spin-polarised G0W0 from HSE06 run on ZnFeO₂ (Pmc2₁) finished: energy of the lowest unoccupied d state relative to the CBM (G0W0 on HSE06) = 2.99 eV
r2SCAN+rVV10 run on IrTaO5 (Cmmm) (remark: the magnetic order is undecided) finished: net spin moment = 0.01 μB per atom
r2SCAN+rVV10 run on monoclinic NbTe₂ finished: modulus of rigidity = 26 GPa, modulus of elasticity = 65 GPa
HSE06 fit to orders, Monte Carlo run on CsMnAs (P4/nmm) (remark: classical, and 408 K with the quantum factor) finished: T_N (HSE06, fit to magnetic configurations) = 291 K
r2SCAN+rVV10 run on FeScGeSe₅ (R3m) (remark: the magnetic order is undecided) finished: largest local moment = 2.77 μB, net magnetization = 0.00 T, spin polarization ratio at the Fermi energy (absolute value) = 0.00 %
r2SCAN run on NaMgScTeO6 (P21) finished: formation energy from the elements = -2.37 eV atom⁻¹
r2SCAN, harmonic run on Li4Ga3AlGe4 (P-4m2) finished: lowest Γ-point optical phonon frequency (r2SCAN, negative if imaginary) = 75 cm^-1, largest vibrational wavenumber at the Brillouin-zone centre (r2SCAN, LO shift omitted) = 383 cm^-1, ω_min at cell-doubling q-points (r2SCAN, negative if imaginary) = 45 cm^-1, softest unstable phonon frequency calculated with the r2SCAN functional (negative, or 0 if there is none) = 0 cm^-1, ω_max (r2SCAN) = 386 cm^-1, mean phonon wavenumber at the r²SCAN level = 222 cm^-1
r2SCAN run on ThC (C2/m), (110) surface finished: surface energy = 1.08 J/m^2
r2SCAN run on Sc₂MoN₄ (P4/nmm) finished: crystallographic density Dx = 4.82 g/cm^3, energy above the convex hull of competing phases = 223 meV atom⁻¹, E_coh = 5.91 eV atom⁻¹, total DOS at the Fermi energy = 0.05 per eV per atom
r2SCAN run on TaMoO₄ (Cmmm) finished: modulus of rigidity = 81 GPa, modulus of elasticity = 219 GPa
a learned potential, on a structure that the potential relaxed and DFT didn't run on Co2Cu3 (P4132) finished: mean atomic volume of the structure optimised with a machine-learned potential and not with DFT = 11.58 A^3/atom, ΔEf with both energy and relaxation from an ML potential instead of DFT = 0.132 eV atom⁻¹, MLIP energy above competing phases (MLIP-relaxed structure, no DFT relaxation) = 132 meV atom⁻¹
r2SCAN run on LaAgRuO4 (Pmc21) finished: mean atomic volume = 13.7 A^3/atom
r2SCAN run on NaTiHg (Pmmn) finished: mean atomic volume = 22.4 A^3/atom
r2SCAN run on HgTeS3 (P-1) finished: crystallographic density Dx = 5.35 g/cm^3, E_coh = 2.35 eV atom⁻¹
r2SCAN run on Li₂Fe₂Ru₂O₉ (P3c1) finished: net spin moment = 0.00 μB per atom
r2SCAN with spin-orbit coupling, self-consistent run on WFe₃C (P4/mmm) finished: K (self-consistent r2SCAN+SOC) = -7.22 MJ/m³, magnetocrystalline anisotropy energy (MAE) per magnetic atom from self-consistent r²SCAN calculations = -0.865 meV
r2SCAN run on Fe₃Bi (P6₃/mmc) finished: formation energy from the elements = 0.27 eV atom⁻¹
r2SCAN+U run on NiFe₂O₄ (I2₁2₁2₁) finished: spin-spiral stabilization energy relative to the most stable collinear configuration = 5.7 meV per magnetic atom
r2SCAN run on SrCaCoN₂ (C2/m) finished: incompressibility = 52 GPa
r2SCAN run on Fe₃Co (P4/mmm) finished: crystallographic density Dx = 8.21 g/cm^3, energy above the convex hull of competing phases = 5 meV atom⁻¹, E_coh = 4.81 eV atom⁻¹, total DOS at the Fermi energy = 0.31 per eV per atom
r2SCAN run on FeGaAl (I4mm) finished: incompressibility = 123 GPa
r2SCAN+rVV10 run on SnS₃ (P-42₁m) finished: net spin moment = 0.00 μB per atom
an optimally tuned hybrid with spin-orbit coupling run on MgTe (P42/mmc) finished: calculated bandgap = 2.06 eV; vs experiment: MgTe (phase not stated): band gap = 3.6 eV
HSE06 fit to orders run on K2Ba6Cr2ZrTiRu4O24 (C2/m), transition: Néel finished: Curie-Weiss temperature from HSE06 energy mapping = -771 K